AuAg2In4 [P-1]
functional: r2SCAN meta-GGA
density of states within about 0.4 eV of the Fermi level: 0.369 states/eV per atom

monoclinic Sn4Ni2Pd [C2/m, no. 12]
functional: PET-OMat-S (machine-learned potential)
remark: without LO-TO splitting
highest zone-center phonon frequency: 209 cm⁻¹